1. NbS₂ (P4₂/mnm), under 2.5 GPa: BLYP V/N 21.3 Å^3/atom